DFT results

Task: estimate the DD-PBE0 result for H_i in amorphous InGaZnO4 (N = 168 atoms, sample 7, EF − E_CBM = 0, with respect to ½H2) (remark: a learned potential made the glass; not checked against measurements).
Answer: defect formation energy at the lowest-energy site, q = +1 -0.63 eV and lowest formation energy over sites at charge -1, considering only hydride configurations at -1 0.25 eV